First-principles data

Q: What does PBEsol give for the V_Li^0 defect (next to 10 Li and 4 Mg) in triclinic Li3Mg2 (P-1) (Li-rich case, periodic cell with 35 atoms) (remark: doubtful: it includes the strain energy of another functional's geometry)?
A: The E_f is 0.7 eV.

Task: estimate the LDA result for the V_Ca^0 defect in tetragonal CaCdO2 (P-4m2) (32-atom supercell, elemental reference states) (remark: doubtful: it includes the strain energy of another functional's geometry).
Answer: E_f 9.9 eV

Q: What does PET-OMat-S (machine-learned potential) give for the V_Al^0 defect in aluminum antimonide (Sb-rich case, periodic cell with 32 atoms)?
A: The E_f is 2.3 eV.

Q: What does PET-OMAD-S (machine-learned potential) give for the Li_i^0 defect in graphite (carbon) (P63/mmc) (48-atom supercell, elemental reference states) (remark: doubtful: it includes the strain energy of another functional's geometry)?
A: The E_f is -0.5 eV.

Q: What does optB88-vdW give for the H_i^0 defect in monoclinic B2BaCuO5 (C2) (27-atom supercell, elemental reference states) (remark: doubtful: it includes the strain energy of another functional's geometry)?
A: The E_f is -0.5 eV.

Q: What does PBEsol give for the O_i^0 defect in tetragonal Ga3PtY (I-4m2) (25-atom supercell, elemental reference states)?
A: The E_f is -2.4 eV.

Task: estimate the PBEsol result for the V_K^0 defect in tetragonal AsKMn (P4/nmm) (24-atom supercell, elemental reference states).
Answer: E_f 1.0 eV

Q: What does PBE give for a neutral Si-on-Ni antisite in B20 NiSi (P213) (32-atom cell, Si-rich)?
A: The E_f is 2.6 eV.

Task: estimate the PBEsol+D3 result for the V_C^0 defect (site 4 of 4) in tetragonal C3Si2 (I-4m2) (C-rich case, periodic cell with 50 atoms) (remark: doubtful: it includes the strain energy of another functional's geometry).
Answer: E_f 3.3 eV

Task: estimate the LDA result for the V_N^0 defect in tetragonal NRuW (P4/nmm) (24-atom supercell, elemental reference states) (remark: doubtful: it includes the strain energy of another functional's geometry).
Answer: E_f 1.3 eV

Q: What does PBE+rVV10L give for the V_As^0 defect (site 2 of 5) in monoclinic ordered In0.2Ga0.8As (Cm) (30-atom supercell, elemental reference states) (remark: doubtful: it includes the strain energy of another functional's geometry)?
A: The E_f is 3.1 eV.

Task: estimate the r2SCAN result for a neutral Br-on-I antisite in CsGeBr2I (Pm) (30-atom cell, from the pure elements) (remark: doubtful: it includes the strain energy of another functional's geometry).
Answer: E_f -0.5 eV

Task: estimate the PET-OMat-S+D3(BJ) (machine-learned potential) result for a neutral P interstitial in InAl2P3 (P3m1) (24-atom cell, from the pure elements).
Answer: E_f 2.8 eV

Q: What does PET-OMAD-S (machine-learned potential) give for the C_Ge^0 defect in monoclinic CGe2Si3 (Cm) (30-atom supercell, elemental reference states)?
A: The E_f is 0.8 eV.

Task: estimate the r2SCAN result for the Sb_i^0 defect in rhombohedral ordered In0.8Ga0.2Sb (R3m) (30-atom supercell, elemental reference states) (remark: doubtful: it includes the strain energy of another functional's geometry).
Answer: E_f 2.4 eV

Task: estimate the optB88-vdW result for the Nb_Mo^0 defect (next to 3 S and 3 Se) in monoclinic Mo3NbS4Se4 (Pm) (24-atom supercell, elemental reference states) (remark: doubtful: it includes the strain energy of another functional's geometry).
Answer: E_f -0.5 eV

Task: estimate the MACE-MPA-0 (machine-learned potential) result for the Cu_Ir^0 defect in orthorhombic Al2CuIr (Cmme) (32-atom supercell, elemental reference states).
Answer: E_f 2.0 eV

Task: estimate the PBEsol+D3 result for a neutral Cu interstitial in wurtzite MgTe (P63mc) (under -0.75% of biaxial strain in the (0001) plane, 36-atom cell, Mg-rich) (remark: doubtful: it includes the strain energy of another functional's geometry).
Answer: E_f 2.7 eV

Q: What does LDA give for a neutral Al-on-As antisite in Al2AsP (P-4m2) (32-atom cell, from the pure elements)?
A: The E_f is 4.0 eV.

Q: What does LDA give for the Re_Ta^0 defect in orthorhombic ReTa (Cmmm) (Re-rich case, periodic cell with 32 atoms)?
A: The E_f is 0.3 eV.

Q: What does r²SCAN+rVV10 give for the V_Ti^0 defect (site 6 of 7) in monoclinic ordered Hf0.125Ti0.875Si (Pm) (32-atom supercell, elemental reference states) (remark: doubtful: it includes the strain energy of another functional's geometry)?
A: The E_f is 3.6 eV.

Q: What does revPBE give for the Zr_Ti^0 defect (site 1 of 2) in orthorhombic ordered Zr0.25Ti0.75Si2 (Amm2) (36-atom supercell, elemental reference states) (remark: doubtful: it includes the strain energy of another functional's geometry)?
A: The E_f is -0.1 eV.

Q: What does PET-OMat-S (machine-learned potential) give for the V_S^0 defect (site 3 of 4) in monoclinic ordered Si0.25Ge0.75S2 (C2) (24-atom supercell, elemental reference states)?
A: The E_f is 1.6 eV.

Q: What does PBE give for a neutral Ga-on-In antisite in InGaAl2O6 (R3) (40-atom cell, from the pure elements) (remark: doubtful: it includes the strain energy of another functional's geometry)?
A: The E_f is -1.0 eV.

Task: estimate the PBE+D3(BJ) result for the Si_C^0 defect (site 3 of 4) in trigonal ordered Sn0.25Si0.75C (P3m1) (32-atom supercell, -1.5% in-plane biaxial strain, (0001)-oriented in the ordered crystal's frame, pure-element reservoirs) (remark: doubtful: it includes the strain energy of another functional's geometry).
Answer: E_f 3.9 eV

Q: What does PBE give for the In_Ga^0 defect (site 2 of 3) in monoclinic ordered In0.5Ga1.5O3 (Cm) (30-atom supercell, elemental reference states)?
A: The E_f is 1.4 eV.

Q: What does PET-MAD-S 1.6 (machine-learned potential) give for a neutral Si vacancy (9-fold site) in Sr5Si3 (I4/mcm) (32-atom cell, Si-rich)?
A: The E_f is 1.8 eV.

Q: What does PBEsol give for the N_i^0 defect in hexagonal AgTi3 (P63/mmc) (Ag-rich case, periodic cell with 24 atoms)?
A: The E_f is -4.5 eV.

Task: estimate the PBE result for a neutral Hf-on-Ti antisite (site 1 of 2) in HfTi3O8 (Cmmm) (24-atom cell, from the pure elements) (remark: doubtful: it includes the strain energy of another functional's geometry).
Answer: E_f -1.1 eV

Q: What does PBEsol give for a neutral B vacancy (site 2 of 2) in InGaB2N4 (I-4) (32-atom cell, from the pure elements) (remark: doubtful)?
A: The E_f is 7.9 eV.

Q: What does PBEsol give for the Li_i^0 defect in β-silicon nitride (Si-rich case, periodic cell with 42 atoms)?
A: The E_f is 2.0 eV.

Task: estimate the r²SCAN+rVV10 result for the V_Si^0 defect (site 2 of 2) in tetragonal ordered Ge0.5Si2.5N4 (I-4) (28-atom supercell, elemental reference states) (remark: doubtful: it includes the strain energy of another functional's geometry).
Answer: E_f 10.4 eV